Q: What does r²SCAN+D3(BJ) give for a S_Te center (6-fold site) in Sb8 Te3 (C2/m) (substituted fraction x = 1/9) (remark: doubtful)?
A: The density of states within about 0.4 eV of the Fermi level is 0.154 states/eV per atom.

Q: What does HSE06 hybrid DFT give for a neutral V_Cu center in Ca1 Cu1 O2 (Cmcm) (32-site supercell)?
A: The density of states within about 0.4 eV of the Fermi level is 0.096 states/eV per atom.

Task: estimate the HSE06 hybrid DFT result for a neutral Si vacancy in CeMo2CSi2 (P4/mmm) (24-atom cell).
Answer: density of states within about 0.4 eV of the Fermi level 0.514 states/eV per atom

Task: estimate the DFT (PBEsol) result for Al3 Ni5 (Cmmm).
Answer: density of states within about 0.4 eV of the Fermi level 0.453 states/eV per atom

Q: What does HSE03 give for a neutral V_Sn center (next to 3 Rh) in Ir1 Mg4 Rh1 Sn2 (P-6m2) (32-site supercell)?
A: The density of states within about 0.4 eV of the Fermi level is 0.382 states/eV per atom.

Task: estimate the rev-vdW-DF2 result for a neutral S vacancy (site 3 of 4) in NbW2MoS8 (Pmm2) (24-atom cell).
Answer: density of states within about 0.4 eV of the Fermi level 0.208 states/eV per atom

Q: What does r²SCAN-L give for a neutral Pd_W center in Pd2 W1 (I4/mmm) (27-site supercell)?
A: The density of states within about 0.4 eV of the Fermi level is 0.741 states/eV per atom.

Task: estimate the r²SCAN+SOC result for Ag5 Au4 Pd1 (P4/mmm).
Answer: density of states within about 0.4 eV of the Fermi level 0.309 states/eV per atom

Task: estimate the HSE12s result for Co substituting for Mn in CrMn2Si (Fm-3m) (1 in 16).
Answer: density of states within about 0.4 eV of the Fermi level 0.396 states/eV per atom

Q: What does r2SCAN meta-GGA give for V substituting for Si in NiSi2 (Fm-3m) (2.5% V)?
A: The density of states within about 0.4 eV of the Fermi level is 0.277 states/eV per atom, the spin polarisation near the Fermi level is 12.56 %, the net spin moment of the cell is 2.807 μB and the largest spin moment on one atom is 1.946 μB.

Task: estimate the rev-vdW-DF2 result for a neutral Pt vacancy in Pt2Pd5 (C2/m) (28-atom cell).
Answer: density of states within about 0.4 eV of the Fermi level 1.647 states/eV per atom

Q: What does HSE06 hybrid DFT give for a Fe_Ga center in Au1 Ga2 Se4 (P-42m) (substituted fraction x = 1/8)?
A: The density of states within about 0.4 eV of the Fermi level is 0.280 states/eV per atom.